First-principles data

We ran PET-MAD-S 1.6 (machine-learned potential) on a Ba2MgBi2(100) slab (#36) (7.5 Å film) and found that its surface energy is 0.68 J/m2.

When a Sc4SnC2Se(11-20) slab (#187) (5.1 Å film) is calculated with DFT (r2SCAN), the surface energy is 1.59 J/m2.

We ran PET-MAD-S 1.6 (machine-learned potential) on the (0001) surface of CoPt2Al4 (R-3m) (20.3 Å film) and found that its surface energy is 1.53 J/m2.

When the (100) surface of Ba2AuSe (Cmcm) (11.3 Å film) is calculated with DFT (r2SCAN), the surface energy is 0.61 J/m2.